Calculated properties

When orthorhombic B3Al4As6Bi [Imm2, No. 44] is calculated with GGA-PBEsol, the electronic density of states near the Fermi level (within about 0.4 eV) is 0.143 states/eV per atom.